compound  symmetry  case  theory  remark  E$_f$ [eV]
CsKNaP  P$\bar{3}$m1  neutral point defect $\mathrm{K_{Na}}$, 32-atom cell, from the pure elements  mBEEF  doubtful: it includes the strain energy of another functional's geometry  0.46
RbAlSbH  R3m  neutral point defect $\mathrm{V_{H}}$, 32-atom cell, from the pure elements  HSE06 hybrid DFT  doubtful: it includes the strain energy of another functional's geometry  1.12
Ta3Ir5  Cmmm  neutral Ir vacancy (site 3 of 3), 32-atom cell, Ir-rich  DFT (PBEsol)  -  2.98
Sr$_2$Au$_4$ZnGe$_3$  P$\bar{4}$m2  neutral point defect $\mathrm{V_{Au}}$ (site 2 of 3), 30-atom cell, from the pure elements  MACE-MPA-0 (machine-learned potential)  -  0.96
Sc$_2$Rh$_4$Pt$_2$B  I4/mmm  neutral point defect $\mathrm{V_{Pt}}$, 36-atom cell, from the pure elements  r2SCAN meta-GGA  -  2.69
TiHf$_4$NbC$_6$  P3m1  neutral point defect $\mathrm{C_{i}}$, 48-atom cell, from the pure elements  HSE06 hybrid DFT  doubtful: it includes the strain energy of another functional's geometry  3.06
Sn4SeTe3  Cmmm  neutral Se-on-Te antisite (site 2 of 2), 32-atom cell, from the pure elements  DFT-LDA  -  -0.32
Mg$_4$ScZn$_5$  P4/mmm  neutral point defect $\mathrm{Zn_{Sc}}$, 40-atom cell, from the pure elements  PET-MAD-S 1.6 (machine-learned potential)  -  0.97
Sr$_8$ZnBi$_5$  I$\bar{4}$  neutral point defect $\mathrm{Zn_{Bi}}$ (site 1 of 2), 28-atom cell, from the pure elements  r2SCAN meta-GGA  -  3.00
ordered Sn$_{0.6}$Ge$_{0.4}$Se$_2$  P$\bar{3}$m1  neutral point defect $\mathrm{Ge_{Se}}$ (site 1 of 5), 45-atom cell, from the pure elements  rVV10  -  0.89
GaAl$_6$N$_3$P$_4$  R3m  neutral point defect $\mathrm{Ga_{Al}}$ (site 5 of 6), 42-atom cell, from the pure elements  MACE-MPA-0 (machine-learned potential)  -  0.44
Mg$_{14}$CuAl  P$\bar{6}$m2  neutral point defect $\mathrm{V_{Mg}}$ (next to 2 Al and 10 Mg), 48-atom cell, from the pure elements  PBEsol+D3(BJ)  doubtful: it includes the strain energy of another functional's geometry  1.22
Sr$_2$NbO$_4$  I4/mmm  neutral point defect $\mathrm{Ar_{i}}$, 35-atom cell, from the pure elements  r2SCAN+D3(BJ)  -  2.61
AlZrTaO6  P42nm  neutral O vacancy (site 3 of 3), 36-atom cell, from the pure elements  r2SCAN meta-GGA  -  7.06
MgZn$_7$S$_7$Te  P1  neutral point defect $\mathrm{Mg_{Zn}}$ (site 2 of 7), 32-atom cell, from the pure elements  DFT-LDA  doubtful: it includes the strain energy of another functional's geometry  -1.26
Nb$_4$Ru  P$\bar{1}$  neutral point defect $\mathrm{H_{i}}$, 35-atom cell, Ru-rich  optB88-vdW  doubtful: it includes the strain energy of another functional's geometry  0.06
In3Al3P4As2  P3m1  neutral P vacancy (site 3 of 4), 36-atom cell, from the pure elements  DFT (PBEsol)  -  3.37
Ti$_6$V$_7$  R$\bar{3}$m  neutral point defect $\mathrm{Vac_{Ti}}$ (14-fold site), 52-atom cell, V-rich  PET-MAD-S 1.6 (machine-learned potential)  -  1.87
Hf$_3$S$_5$Te  P31m  neutral point defect $\mathrm{S_{Te}}$, 54-atom cell, from the pure elements  r2SCAN+D3(BJ)  -  -1.41
V$_5$Mn$_6$Al  Immm  neutral point defect $\mathrm{Vac_{V}}$ (site 1 of 3), 24-atom cell, from the pure elements  r2SCAN+rVV10  doubtful  2.90
BaMgBiH  P3m1  neutral point defect $\mathrm{V_{H}}$, 32-atom cell, from the pure elements  r2SCAN meta-GGA  -  1.04
ZrIr$_2$Zn  Fm$\bar{3}$m  neutral point defect $\mathrm{V_{Ir}}$, 32-atom cell, from the pure elements  r2SCAN+SOC  -  1.33
LiHSe  Cc  neutral Li vacancy, 72-atom cell, from the pure elements  r2SCAN meta-GGA  doubtful: it includes the strain energy of another functional's geometry  3.80
Ca8As5P  I-4  neutral Ca vacancy (site 1 of 2), 28-atom cell, from the pure elements  DFT (PBEsol)  -  2.79